PBEsol on HSE06 geometries gives zinc-site rhodium (RhZn) in wurtzite ZnO (P63mc, #186) (charge +1, spin 1, about C3v symmetry, nucleus: Zn with 4 O at 1.96 to 1.97 Å, 3.34 Å from the atom with the most spin, mean of 6 alike) (remark: the isotropic part lacks core polarization) a ⁶⁷Zn isotropic hyperfine interaction A_iso of 2.80 MHz and a ⁶⁷Zn dipolar hyperfine coupling T (A∥ = a_iso + 2T) of -0.62 MHz.